According to r2SCAN+U, Fe$_{2}$OCl$_{2}$ [Fddd, orthorhombic] has a calculated band gap of 3.00 eV.

At the HSE06 level, CdIn$_{2}$SiAs$_{4}$ [I$\bar{4}$2m, tetragonal] shows a calculated band gap of 0.98 eV.

According to HSE06, Ti$_{2}$SbSe$_{2}$ [R$\bar{3}$m, rhombohedral] has a calculated band gap of 0.00 eV.

At the r2SCAN level, CoSn$_{8}$ [P$\bar{6}$2m, hexagonal] shows a calculated band gap of 0.00 eV.

According to HSE06, AgBi$_{2}$SbS$_{6}$ [R3, rhombohedral] has a calculated band gap of 1.29 eV.

At the HSE06 level, RbPTeO$_{5}$ [P$\bar{1}$, triclinic] shows a calculated band gap of 5.31 eV.

According to HSE06, Sr$_{2}$Bi$_{3}$V$_{3}$O$_{14}$ [P$\bar{1}$, triclinic] has a calculated band gap of 4.18 eV.

According to HSE06, avogadrite (potassium borofluoride) [Pnma, orthorhombic] has a calculated band gap of 10.63 eV.

According to r2SCAN, LaRh$_{4}$O$_{8}$ [R$\bar{3}$m, rhombohedral] has a calculated band gap of 0.00 eV.

At the r2SCAN+rVV10 level, C$_{6}$H$_{8}$Cl$_{2}$N$_{2}$O$_{2}$Zn [Pc, monoclinic] shows a calculated band gap of 4.86 eV.

According to HSE06, PdIrTe3 [Cmc21] has a calculated band gap of 0.00 eV.

According to r2SCAN+U, purple tungsten oxide [P2/m, monoclinic] has a calculated band gap of 0.00 eV.

At the r2SCAN level, Sr6MgCu2 [Immm] shows a calculated band gap of 0.00 eV.

At the HSE06 level, La$_{2}$N$_{2}$Se [C2/c, monoclinic] shows a calculated band gap of 1.28 eV.

According to r2SCAN, BaPdAg$_{2}$In$_{4}$ [R$\bar{3}$m, rhombohedral] has a calculated band gap of 0.00 eV.

According to HSE06, CuNbO3 [C2/m] has a calculated band gap of 2.21 eV. In experiments on it, the band gap is 2.0 eV (approximate value).

At the HSE06 level, orthorhombic RbCeScSe5 [Cmcm] shows a calculated band gap of 1.33 eV.

According to r2SCAN, La$_{4}$MgGa$_{2}$ [R$\bar{3}$m, rhombohedral] has a calculated band gap of 0.00 eV.

At the r2SCAN+U+rVV10 level, orthorhombic ordered TiI2.5Br0.5 [#38] shows a calculated band gap of 1.35 eV.

According to r2SCAN, TiPTe [Immm, orthorhombic] has a calculated band gap of 0.00 eV.

According to r2SCAN, BaPd$_{5}$Au$_{7}$ [Imm2, orthorhombic] has a calculated band gap of 0.00 eV.

At the HSE06 level, LaY$_{5}$P$_{6}$ [C2/m, monoclinic] shows a calculated band gap of 0.00 eV.

According to HSE06, NiInCr$_{4}$S$_{8}$ [F$\bar{4}$3m, cubic] has a calculated band gap of 1.54 eV.

According to HSE06, Lu2Ge2O7 [P41212] has a calculated band gap of 5.65 eV.